Simulation summary

compound, space group, method, remark, E_f [eV per atom]
Au₂Lu, P6/mmm, GGA-PBEsol, -, -0.71
Ti2Fe2RhCuAl2, P-4m2, PET-OMat-S (machine-learned potential), -, -0.54
CoIrMnGe, F4̄3m, r²SCAN-L, -, -0.28
MoNbF₆, P4/mmm, GGA-PBEsol, doubtful: the cell isn't fully relaxed, -2.33
ZnCa, Cmcm, TPSS, doubtful: it includes the strain energy of another functional's geometry, -0.20
Sn₅S₂SeTe₂, R3̄m, rSCAN, doubtful: it includes the strain energy of another functional's geometry, -0.34
Hg₂GeSiAs₄, Aem2, PET-OMAD-S (machine-learned potential), -, 0.05
weberite-type NbLa₃O₇, Pnma, r2SCAN meta-GGA, -, -3.58
Ti3Mo, I4/mmm, PET-MAD-S 1.6 (machine-learned potential), -, 0.04
Al₅Rh₂Mo, Cm, r2SCAN meta-GGA, -, -0.53
AlCuNiRh, Pmmm, WC, doubtful: it includes the strain energy of another functional's geometry, -0.45
SnCdAu₂S₄, I4̄2m, vdW-DF3-opt2, -, -0.26
BaGe₅, P6/mmm, mBEEF, doubtful: it includes the strain energy of another functional's geometry, -0.15
CdSn2Te3, I4/mmm, MACE-MPA-0 (machine-learned potential), -, -0.31
Ru₅Rh₄, I4/mmm, r2SCAN meta-GGA, -, 0.04
TaAuF₆, R3̄, GGA-PBEsol, doubtful: it relaxed to a cell whose proportions differ from the given one's by over 8%, -2.43
Pb2Si11C, Imm2, GGA-PBEsol, -, 0.34
La5Lu3Sb8, R-3m, BLYP, doubtful: it includes the strain energy of another functional's geometry, -1.17
RhSi4O10, P4/ncc, BEEF-vdW, -, -2.25
NiSr₂I, P2₁/m, r2SCAN meta-GGA, doubtful: it includes the strain energy of another functional's geometry, -0.77
BaCa3Mg4Bi4H4, I4mm, r2SCAN meta-GGA, -, -0.67
NaLi2Rh3O6, R-3, MACE-MPA-0+D3(BJ) (machine-learned potential), -, -1.28
Al₆Ag₃Ni₂Co, Pm, r2SCAN meta-GGA, -, -0.27
HgRh₃La₂, R3̄m, vdW-DF3-opt1, -, -0.59
cubic perovskite BaRuO3, Pm-3m, r2SCAN meta-GGA, -, -2.06
Hg₂TlRbSb₂, P3̄m1, r2SCAN meta-GGA, -, -0.23
Sc₂BaS₄O₁₂, P1̄, r2SCAN meta-GGA, -, -2.30
HfRh3B, Pm-3m, GGA-PBEsol, -, -0.79
Sr2RhFeSi2, P-4m2, GAM, -, -0.24
SnGePb₈, Imm2, GGA-PBEsol, -, 0.29
Zn₂Co₃B₂, Cmmm, HSE06 hybrid DFT, doubtful: the cell isn't fully relaxed, -0.13
TlCs₃F₄, R3m, r2SCAN meta-GGA, -, -2.64